* Lu₁₀Mo₃Fe₁₅CoAl in R3m: r2SCAN meta-GGA atomic volume 16.4 Å³ per atom
* Li4Tl2BiSb in P63/mmc, start: HSE06: G0W0@HSE06 with spin-orbit coupling energy margin of the topological classification (G0W0) 0.42 eV, E_inv (G0W0, negative for inverted bands) -0.42 eV, persistent inversion energy in the single-shot GW approximation -0.42 eV
* MgAuInS2 in P4/nmm: r2SCAN+rVV10 net spin moment 0.00 μB per atom
* MgTaN₂ in Ama2: r2SCAN meta-GGA net spin moment 0.00 μB per atom
* LiBiSe₂(1 0 0) surface in Fd3̄m: r2SCAN+rVV10 E_vac − E_VBM 5.04 eV
* Cu₂SiSeS₂ in Imm2: r2SCAN meta-GGA compression modulus 82 GPa
* Mg₅CrAs₄ in P3̄m1: r2SCAN+rVV10 ρ_calc 3.88 g/cm^3, energy relative to the most stable decomposition products 60 meV per atom, cohesion energy 3.15 eV per atom, density of states at the Fermi energy 0.11 per eV per atom
* FeMoO₄ (iron(II) molybdate) in I4₁md: r2SCAN+U ρ_calc 5.47 g/cm^3, energy relative to the most stable decomposition products 30 meV per atom; vs measured: FeMoO4 (β (MnMoO4 type, monoclinic), C2/m): density 4.368 g/cm³ (X-ray density)